Computed values

With scalar-relativistic PBE0, we obtain for an isolated pair of neutral S and W atoms (lowest electronic state found, classical scattering by the repulsive part of the potential, by centre-of-mass energy) (remark: not checked against measurements) a momentum-transfer cross section at 100 eV of 4.04 Å², a momentum-transfer cross section at 300 eV of 2.51 Å², a momentum-transfer cross section at 1000 eV of 1.33 Å² and a momentum-transfer cross section at 3000 eV of 0.683 Å².

With scalar-relativistic ωB97M-V, we obtain for a neutral Li atom interacting with a neutral Pt atom in vacuum (lowest electronic state found, classical scattering, repulsive part of the potential, vs. center-of-mass energy) (remark: not checked against measurements) a momentum-transfer cross section at 100 eV of 2.09 Å², a momentum-transfer cross section at 300 eV of 1.16 Å², a momentum-transfer cross section at 1000 eV of 0.533 Å² and a momentum-transfer cross section at 3000 eV of 0.227 Å².

Calculations on a neutral Sc atom interacting with a neutral Tl atom in vacuum (lowest electronic state found, classical scattering, repulsive part of the potential, vs. center-of-mass energy) with scalar-relativistic ωB97M-V (remark: not checked against measurements) yield a momentum-transfer cross section at 100 eV of 4.86 Å², a momentum-transfer cross section at 300 eV of 2.95 Å², a momentum-transfer cross section at 1000 eV of 1.60 Å² and a momentum-transfer cross section at 3000 eV of 0.847 Å².

Calculations on a neutral Sn atom interacting with a neutral Re atom in vacuum (lowest electronic state found, classical scattering, repulsive part of the potential, vs. center-of-mass energy) with scalar-relativistic MP2 (remark: not checked against measurements) yield a momentum-transfer cross section at 100 eV of 5.63 Å².

Calculations on a neutral Rb atom interacting with a neutral Lu atom in vacuum (lowest electronic state found, classical scattering, repulsive part of the potential, vs. center-of-mass energy) with scalar-relativistic CCSD(T) (remark: not checked against measurements) yield a momentum-transfer cross section at 100 eV of 5.18 Å², a momentum-transfer cross section at 300 eV of 3.20 Å², a momentum-transfer cross section at 1000 eV of 1.78 Å² and a momentum-transfer cross section at 3000 eV of 0.989 Å².

Calculations on a neutral Ti atom interacting with a neutral Ru atom in vacuum (lowest electronic state found, classical scattering, repulsive part of the potential, vs. center-of-mass energy) with scalar-relativistic CCSD(T) (remark: not checked against measurements; less sure, as one determinant describes the pair poorly) yield a momentum-transfer cross section at 100 eV of 3.55 Å², a momentum-transfer cross section at 300 eV of 2.34 Å², a momentum-transfer cross section at 1000 eV of 1.34 Å² and a momentum-transfer cross section at 3000 eV of 0.685 Å².

Calculations on a neutral Zn atom interacting with a neutral Mo atom in vacuum (lowest electronic state found, classical scattering, repulsive part of the potential, vs. center-of-mass energy) with scalar-relativistic ωB97M-V (remark: not checked against measurements) yield a momentum-transfer cross section at 100 eV of 4.14 Å², a momentum-transfer cross section at 300 eV of 2.55 Å², a momentum-transfer cross section at 1000 eV of 1.41 Å² and a momentum-transfer cross section at 3000 eV of 0.763 Å².

With scalar-relativistic CCSD(T), we obtain for a neutral Ge atom interacting with a neutral Rb atom in vacuum (lowest electronic state found, classical scattering, repulsive part of the potential, vs. center-of-mass energy) (remark: not checked against measurements) a momentum-transfer cross section at 100 eV of 4.44 Å², a momentum-transfer cross section at 300 eV of 2.64 Å², a momentum-transfer cross section at 1000 eV of 1.42 Å² and a momentum-transfer cross section at 3000 eV of 0.748 Å².

Calculations on a neutral Cl atom interacting with a neutral W atom in vacuum (lowest electronic state found, classical scattering, repulsive part of the potential, vs. center-of-mass energy) with scalar-relativistic LDA (remark: not checked against measurements) yield a momentum-transfer cross section at 100 eV of 4.05 Å², a momentum-transfer cross section at 300 eV of 2.54 Å², a momentum-transfer cross section at 1000 eV of 1.36 Å² and a momentum-transfer cross section at 3000 eV of 0.703 Å².

Calculations on a neutral Mg atom interacting with a neutral Mo atom in vacuum (lowest electronic state found, classical scattering, repulsive part of the potential, vs. center-of-mass energy) with scalar-relativistic CCSD(T) (remark: not checked against measurements; less sure, as one determinant describes the pair poorly) yield a momentum-transfer cross section at 100 eV of 3.68 Å², a momentum-transfer cross section at 300 eV of 2.08 Å², a momentum-transfer cross section at 1000 eV of 1.00 Å² and a momentum-transfer cross section at 3000 eV of 0.475 Å².

Calculations on an isolated pair of neutral Zr and Ag atoms (lowest electronic state found, classical scattering by the repulsive part of the potential, by centre-of-mass energy) with scalar-relativistic r²SCAN (remark: not checked against measurements) yield a momentum-transfer cross section at 100 eV of 4.79 Å², a momentum-transfer cross section at 300 eV of 3.09 Å², a momentum-transfer cross section at 1000 eV of 1.79 Å² and a momentum-transfer cross section at 3000 eV of 0.955 Å².

With scalar-relativistic PBE0, we obtain for a neutral Zr atom interacting with a neutral Tl atom in vacuum (lowest electronic state found, classical scattering, repulsive part of the potential, vs. center-of-mass energy) (remark: not checked against measurements) a momentum-transfer cross section at 100 eV of 5.61 Å², a momentum-transfer cross section at 300 eV of 3.56 Å², a momentum-transfer cross section at 1000 eV of 2.05 Å² and a momentum-transfer cross section at 3000 eV of 1.13 Å².